[r²SCAN+D3(BJ)] ordered CuSn0.5Ge0.5O3 (#25) (remark: not the ground state; doubtful: two programs disagree under rVV10): lattice constant b = 7.846 Å, lattice constant c = 4.982 Å